| Formula | Functional | Remark | Interfacial work of separation [J/m2] |
|---|---|---|---|
| Fm-3m LuS(100) on R-3m NaErS2(10-14) | r²SCAN+rVV10 | this method failed a lab check: work of separation | 0.511 |